amorphous InGaZnO4, O atom (bonded to 1 In, 1 Ga and 2 Zn; to 1 In, 1 Ga and 1 Zn without the defect; 3.71 Å from the defect) at an O vacancy holding one H (charge +1; as H on metal; the missing O was bonded to 1 Ga and 2 Zn; nearest metals Zn at 1.8 Å, Zn at 2.6 Å, Ga at 3.5 Å, Zn at 3.6 Å and Zn at 3.6 Å) by HSE06 on r²SCAN geometries (remark: such values missed their lab check; a learned potential made the glass; includes a lasting rearrangement of the glass) → quadrupole coupling C_Q of ¹⁷O 3.29 MHz
SiO$_2$ glass, one HCl molecule, guest at the saddle point in one glass model's migration bottleneck, inside a ring with 9 Si and 9 O members, centred 2.51 Å from the nearest atom before gas insertion, tightest contact H to O 1.70 Å by r²SCAN+rVV10 (remark: a learned potential made the glass) → Bader charge of the molecule -0.02 e, bond length in the molecule 1.292 Å, largest displacement of an atom of the glass 0.36 Å, strain energy of the glass 0.20 eV